Simulation summary

- [Pt(C6H5N3)(OH)(H2O)2]+ (solvent: water), square planar, singlet, ligand bound by 1 ring N, protonated at ring N; ligand, in any protonation state: benzotriazole: ωB97M-V/SMD//B3LYP-D4 with no outer waters Wiberg bond index (WBI) for Pt–N(ligand ring) 0.50, Pt–hydroxido Wiberg BO 0.56, minimum Pt–water Wiberg bond order 0.28, max Wiberg BO for Pt–aqua bonds 0.29